Crystal; Symmetry; Case; Method; Calculated bandgap energy [eV]
MgCd2S2Se; No. 119; +1.6% biaxial strain in the (001) plane; r2SCAN0; 3.36
Nb3VAu4Al4; No. 12; -; r²SCAN; 0.00
SnGe3; R3m; -; GGA-PBEsol; 0.00
vacancy-ordered double perovskite Rb2PdBr6; -; -; HSE06@PBE; 1.44
Heusler NbRu2Al; -; +1% uniaxial strain along [111]; r2SCAN+rVV10; 0.00
AgCd2AlS4; No. 121; -; r2SCAN+rVV10+SOC; 1.79
LaAg5F8; I-4m2; -; HSE; 2.78
Si2CN4; No. 41; +0.5% biaxial strain in the (001) plane; SCAN0; 6.87